- hexagonal Na3Sb (P63/mmc), +2% equibiaxial strain in (0001), other strain components zero: r2SCAN average nearest-neighbor distance 3.143 Å, minimum first-shell coordination distance d_min of Sb 3.133 Å, distance from antimony to the furthest atom in its first coordination sphere 3.511 Å
- face-centered cubic Ru: PBEsol highest Gamma-point phonon wavenumber of the calculated cell 154.4 cm⁻¹, VRH Poisson's ratio 0.250, polycrystalline P-wave velocity 7.005 km s⁻¹, polycrystalline transverse sound velocity 4.043 km s⁻¹, Debye temperature from elastic constants 563.1 K [measured: Ru (A3, P63/mmc): Debye temperature 580 K; Ru (hcp, P63/mmc): Poisson's ratio 0.25 (298 K, annealed), longitudinal speed of sound 6530 m/s, or 6.53 km/s (293 K), transverse speed of sound 3740 m/s]
- YZr3B8 (P6/mmm): PBEsol theoretical density 5.933 g/cc, average nearest-neighbor distance 2.061 Å, unit-cell parameter a 6.373 Å, unit cell dimension c 3.573 Å, Y–neighbour distance averaged over the 12 closest atoms 2.585 Å, Zr–neighbour distance averaged over the 12 closest atoms 2.558 Å
- MgZn2S3 (I-4m2): PBEsol unit-cell parameter a 3.848 Å, unit cell dimension c 16.44 Å, theoretical density 3.428 g/cc, average nearest-neighbor distance 2.347 Å